DFT results

According to PBEsol+D3(BJ), ZnSiO<sub>3</sub> (zinc metasilicate) in #62 (remark: doubtful: it includes the strain energy of another functional's geometry) has a heat of formation of -2.18 eV atom⁻¹. Experiment gives ZnSiO3 (phase not stated) a formation enthalpy of -1260 kJ/mol (298 K).